DFT results

formula; space group; functional; quadrupole coupling size (S) [MHz]; highest NQR line (S) [MHz]
Rb2AgMnS4; Fddd; r2SCAN+rVV10; 13.2; 7.34